First-principles data

With r²SCAN, we obtain for a vacancy of S next to a vacancy of Zn in zinc-blende ZnS [F-43m] (in its lowest form at each charge) (remark: not checked against measurements) a relaxation volume in charge state 0 of 3.5 Å³, a biaxial strain coefficient of the formation energy, (001) plane, tensile strain positive, charge state q = 0 of -14 meV/%, a strain sensitivity of the defect formation energy under [110] uniaxial tensile stress, signed minimum over orientations (q = 0) of -15 meV/% and a dE_f/dε for uniaxial stress ∥ [110] (ε > 0 in tension, q = 0, max. over orientations) of 1 meV/%.
With r²SCAN, we obtain for a Zn–Mo defect pair (Zn$_{\mathrm{In}}$–Mo$_{\mathrm{In}}$) in bixbyite indium sesquioxide (in its lowest form at each charge) (remark: not checked against measurements) a trace of the relaxation volume tensor for q = +1, E$_{F}$ at the VBM of -6.2 Å³ and a relaxation volume ΔV$_{rel}$ of the +1 charge state, Fermi energy at the conduction band edge of -0.8 Å³.
With DD-r²SCAN, we obtain for a vacancy–N defect pair (V$_{\mathrm{O}}$–N$_{\mathrm{O}}$) in cubic scandium(III) oxide (in its lowest form at each charge) (remark: not checked against measurements) a trace of the relaxation volume tensor for q = +1, E$_{F}$ at the VBM of 3.6 Å³, a relaxation volume ΔV$_{rel}$ of the +1 charge state, Fermi energy at the conduction band edge of 5.0 Å³, a minimum dE_f/dε over defect orientations for biaxial tensile strain in the (001) plane, q = +1, E$_{F}$ at the VBM of -67 meV/%, a (dE_f/dε_∥)_max over orientations, (001) biaxial strain, tension positive, q = +1, E$_{F}$ = E$_{VBM}$ of -13 meV/%, a rate of change of the formation energy with uniaxial-stress tensile strain along [110], q = +1, Fermi energy at the valence band edge, lowest value over orientations of -46 meV/% and a maximum strain derivative of the defect formation energy over orientations, uniaxial tension along [110], charge state +1, Fermi level at the VBM of 36 meV/%.
With r²SCAN, we obtain for a vacancy–O defect pair (V$_{\mathrm{Al}}$–O$_{\mathrm{As}}$) in zinc-blende aluminium arsenide (in its lowest form at each charge) (remark: the spin is unsure; not checked against measurements) a relaxation volume in charge state 0 of -30.4 Å³, a biaxial strain coefficient of the formation energy, (001) plane, tensile strain positive, charge state q = 0 of 151 meV/%, a strain sensitivity of the defect formation energy under [110] uniaxial tensile stress, signed minimum over orientations (q = 0) of 17 meV/% and a dE_f/dε for uniaxial stress ∥ [110] (ε > 0 in tension, q = 0, max. over orientations) of 132 meV/%.
Calculations on Sn at the Zn position (Sn$_{\mathrm{Zn}}$) in sphalerite zinc telluride (in its lowest form at each charge) with DD-r²SCAN (remark: not checked against measurements) yield a relaxation volume in charge state 0 of 28.7 Å³, a biaxial strain coefficient of the formation energy, (001) plane, tensile strain positive, charge state q = 0 of -83 meV/% and a dE_f/dε (uniaxial stress ∥ [110], tensile ε > 0, q = 0) of -41 meV/%.
With HSE, we obtain for a C–Si defect pair (C$_{\mathrm{i}}$–Si$_{\mathrm{C}}$) in diamond (carbon) (in its lowest form at each charge) a trace of the relaxation volume tensor for q = +1, E$_{F}$ at the VBM of 18.9 Å³, a relaxation volume ΔV$_{rel}$ of the +1 charge state, Fermi energy at the conduction band edge of 19.8 Å³, a minimum dE_f/dε over defect orientations for biaxial tensile strain in the (001) plane, q = +1, E$_{F}$ at the VBM of -1141 meV/%, a (dE_f/dε_∥)_max over orientations, (001) biaxial strain, tension positive, q = +1, E$_{F}$ = E$_{VBM}$ of -652 meV/%, a rate of change of the formation energy with uniaxial-stress tensile strain along [110], q = +1, Fermi energy at the valence band edge, lowest value over orientations of -600 meV/% and a maximum strain derivative of the defect formation energy over orientations, uniaxial tension along [110], charge state +1, Fermi level at the VBM of -274 meV/%.
With r²SCAN, we obtain for a Li–Ti defect pair (Li$_{\mathrm{i}}$–Ti$_{\mathrm{Hf}}$) in monoclinic hafnium dioxide [P2$_{1}$/c, no. 14] (in its lowest form at each charge) (remark: not checked against measurements) a trace of the relaxation volume tensor for q = +1, E$_{F}$ at the VBM of -2.3 Å³, a relaxation volume ΔV$_{rel}$ of the +1 charge state, Fermi energy at the conduction band edge of -1.4 Å³, a ∂E^f/∂ε$_{biax}$, (001) plane, tensile ε > 0, q = +1, E$_{F}$ = VBM of 80 meV/% and a slope of defect formation energy vs. tensile strain, uniaxial stress along [100], charge +1, Fermi level at the valence band edge of 33 meV/%.
Calculations on Nb at the Ga position (Nb$_{\mathrm{Ga}}$) in cubic gallium monoarsenide (in its lowest form at each charge) with DD-r²SCAN yield a trace of the relaxation volume tensor for q = +1, E$_{F}$ at the VBM of 9.5 Å³, a relaxation volume ΔV$_{rel}$ of the +1 charge state, Fermi energy at the conduction band edge of 27.8 Å³, a minimum dE_f/dε over defect orientations for biaxial tensile strain in the (001) plane, q = +1, E$_{F}$ at the VBM of -61 meV/%, a (dE_f/dε_∥)_max over orientations, (001) biaxial strain, tension positive, q = +1, E$_{F}$ = E$_{VBM}$ of -32 meV/%, a rate of change of the formation energy with uniaxial-stress tensile strain along [110], q = +1, Fermi energy at the valence band edge, lowest value over orientations of -30 meV/% and a maximum strain derivative of the defect formation energy over orientations, uniaxial tension along [110], charge state +1, Fermi level at the VBM of -16 meV/%.